Within rev-vdW-DF2, the band of the symmetric C-H stretch of CH3 bonded to Si (3 modes per cell) at the reacting site after the step SiMe3Cl → SiMe3* + Cl* on bare Si(100), with buckled dimers (p(2×2)) (1.2 nm² cell) (remark: the product may have lower forms) is found to have a harmonic wavenumber (intensity-weighted mean) of 2919 cm-1.
Within PBE0-D3(BJ)//ωB97X-D3(BJ), gaseous RuH(CO)⁺ (triplet, cation of: carbonylhydridoruthenium) (remark: the singlet is spin-contaminated, so the true gap is probably about twice this) is found to have an electronic energy of the singlet relative to the triplet of 0.30 eV.
Within DFT-r2SCAN, H at the Σ5(001) twist GB in fcc Rh (interstitial solute, 1.38×10¹⁴ atoms/cm²) is found to have a shortest H-Rh distance of 1.78 Å, a Bader charge of the H solute of -0.12 e and an expansion normal to the boundary, relative to the clean one of 0.02 Å.
the reaction of the OH⁻ anion with WO2(OH)–OWO2OH (model compound for WO3) that cleaves the W–O linkage in water (hydrolysis in 1 M etchant with 6 extra explicit solvent waters) was studied in PBE0-D3(BJ)/SMD//B3LYP-D4 (remark: this method missed its lab check; the change with temperature is unreliable; the metal has fewer neighbors than in many solids, so may react far more easily than its film; the metal may hold too few waters; ωB97M-V's barriers on metals are below measured ones; forms with a further bridge, which can be much lower, were left out), where its log10 of the Eyring rate per bond in s⁻¹ (80 °C, 1 mol/L of etchant) equals 10.9.
Within rev-vdW-DF2//r2SCAN+rVV10, HfCl4 adsorbed on a full inhibitor layer of trimethoxy(propyl)silane (bound by Si(nPr)(OMe)3 → SiC5H13O2* + CH2O* + ½ H2; 2.0 per nm²), less one molecule per cell, on clean W(110) (1.48 nm² supercell) (remark: not checked against measurements; the reference layer relaxed to a lower form) is found to have a molecular adsorption energy (negative if bound) of -2.34 eV.
Within r2SCAN+rVV10 on r2SCAN geometries, interstitial Mg in OH-containing a-SiO2 at one OH group per six Si (electron chemical potential at midgap) (remark: not checked against measurements; the glass is a bond-switching model) is found to have a most stable charge state of 2 e.
Y–Ce co-doped polar o-phase ZrO2 (Pca2_1) with Y on 6.25% and Ce on 3.12% of cation sites, compensated by vacancies on 1.56% of O sites (no applied stress, one quasirandom Zr29Y2CeO63 supercell, lowest-energy route found for polarity inversion of 32 f.u., path unconstrained) was studied in DFT (LDA) (remark: not checked against measurements), where its switching barrier equals 25.5 meV per formula unit.
the gas-phase reaction Mo(OtBu)4 → Mo(OtBu)3 + OtBu was studied in a collision-limit estimate on r2SCAN-D4//PBE0-D3(BJ) (remark: not checked against measurements; a ground state's spin is unsure), where its log10 of an upper bound on the high-pressure rate constant in s⁻¹ (200 °C) equals -14.4, its log10 of an upper bound on the high-pressure rate constant in s⁻¹ (300 °C) equals -8.3 and its log10 of an upper bound on the high-pressure rate constant in s⁻¹ (400 °C) equals -4.0.
antipolar orthorhombic (Pbca) HfO2 with Mg on 3.12% of the cation sites and compensating vacancies on 1.56% of the O sites (clamped to the polar phase's (111) plane at +1% biaxial strain, in its own lowest orientation, one quasi-random Hf31MgO63 cell) was studied in HSE06 on r2SCAN+rVV10 geometries (remark: not checked against measurements), where its highest filled level relative to the polar Pca21 film's (aligned at the anions) equals -0.08 eV and its lowest empty level relative to the polar Pca21 film's (aligned at the anions) equals 0.00 eV.
Within rev-vdW-DF2//PBE0-D3(BJ), the gas-phase reaction AlH2I → AlHI + H (remark: not checked against measurements) is found to have a reaction enthalpy at 298 K of 332.5 kJ/mol.
Within rev-vdW-DF2, substitutional NH on the Se site in a freestanding 2H-MoSe2 monolayer (remark: a lower bound, as the guest's own compounds aren't counted; not checked against measurements) is found to have a formation energy when neutral (Mo-rich, with N from N2 gas and H from H2 gas) of -1.02 eV and a formation energy when neutral (Se-rich, with N from N2 gas and H from H2 gas) of -0.09 eV.
Within ωB97M-V//ωB97X-D3(BJ), the gas-phase dissociative ionization e⁻ + MoO(OEt) → MoO⁺ + OEt + 2 e⁻ (remark: not checked against measurements; a ground state's spin is unsure; a structure keeps a stray imaginary mode) is found to have a thermochemical threshold energy at 0 K of 11.98 eV.
BO/TaSi2(10-12) (Si-terminated) was studied in RPBE//rev-vdW-DF2 (remark: the same calculation in rev-vdW-DF2 missed its lab check), where its formation energy (against BH3(g), H2O(g) and H2(g)) equals -1.22 eV.
Within LAK on r2SCAN geometries, an O atom (bonded to 1 In, 1 Ga and 2 Zn at 1.84 to 2.16 Å) in melt-quenched amorphous InGaZnO4 (quench rate 270 K/ps) (sample 5, generated by quenching, no defect introduced) (remark: such values missed their lab check; a learned potential made the glass) is found to have a quadrupole coupling C_Q of ¹⁷O of -2.44 MHz.
Within r2SCAN+rVV10, perovskite-type CaTiO3 ((111) film at +2% biaxial strain, space group Pc, pseudocubic axes a ≤ b ≤ c) (remark: not checked against measurements) is found to have a mean polar displacement of Ti along a of 0.038 Å, a mean polar displacement of Ti along b of 0.038 Å and a mean polar displacement of Ti along c of 0.076 Å.
The vacancy-fluorine pair (Vac_Al–F_O) in α-Al2O3 (lowest-energy structure taken separately for each charge) was studied in DFT-HSE06 (remark: not checked against measurements), where its relaxation volume (charge -2, Fermi level at the valence band top) equals 4.8 Å³, its relaxation volume (charge -2, Fermi level at the conduction band bottom) equals -11.7 Å³, its slope of the formation energy with tensile biaxial strain in the (001) plane (charge -2, Fermi level at the valence band top) equals -205 meV/%, its slope of the formation energy with tensile strain under uniaxial stress along [100] (charge -2, Fermi level at the valence band top, minimum over orientations) equals -80 meV/% and its slope of the formation energy with tensile strain under uniaxial stress along [100] (charge -2, Fermi level at the valence band top, maximum over orientations) equals -61 meV/%.